HSE gives IO6Sb (space group P312) a calculated least direct gap of 4.24 eV.

HSE predicts that As2Ge2S (space group Cc) has a calculated least direct gap of 1.55 eV.

HSE gives O4RaU (space group R-3m) a calculated least direct gap of 3.62 eV.

HSE gives AgZnF5 (space group P-1) a calculated least direct gap of 2.38 eV.